Computed values

orthorhombic Hf1 Si1 Te4 [Cmc2₁] was studied in HSE06 hybrid DFT, where its theoretical least direct gap equals 0.80 eV.

rhombohedral In6 O12 W1 [R3̄] was studied in HSEsol, where its theoretical least direct gap equals 3.83 eV, its density equals 7.77 g/cm³ and its energy above competing phases equals 12 meV/atom.